## Au3Bi2Sb2 [C2/m]
r2SCAN+rVV10 results
Au–Sb nearest-neighbor distance: 2.81 Å
Au–Bi nearest-neighbor distance: 2.83 Å

## ScZrCu6 [Pmm2]
DFT (r2SCAN) results
Cu–Cu nearest-neighbor distance: 2.51 Å
Sc–Cu nearest-neighbor distance: 2.67 Å
Zr–Cu nearest-neighbor distance: 2.69 Å

## La3Zn3In2 [Cmcm]
DFT (r2SCAN) results
Zn–Zn nearest-neighbor distance: 2.64 Å
Zn–In nearest-neighbor distance: 2.78 Å
La–Zn nearest-neighbor distance: 3.22 Å

## Li2V2O3(PO4)2 [P21212]
DFT (r2SCAN) results
P–O nearest-neighbor distance: 1.48 Å
V–O nearest-neighbor distance: 1.58 Å
Li–O nearest-neighbor distance: 1.82 Å